RhGeTe (Pbca, orthorhombic), As_{Te}; r2SCAN with HSE06 band edges; acceptor ionization energy (−/0): 0.01 eV; (−/0) CTL below the CBM: 0.65 eV
(010)-oriented WAlB MAB phase surface, outermost layer Al, subsurface W; r2SCAN; change in distance of the outermost Al atoms from the slab midplane on relaxation: 0.02 Å